DFT results

GFN1-xTB (tight binding) gives hexagonal WMoS2Se2 (P-6m2, No. 187) an elastic stiffness c13 of 11.89 GPa, an elastic stiffness c33 of 78.12 GPa, an elastic stiffness c44 of 9.31 GPa and a Poisson's ratio (Hill) of 0.266.
PBEsol predicts that rhombohedral AgCu3Co2Bi2 (R3m, No. 160) has a mean atomic volume of 16.3 Å³ per atom.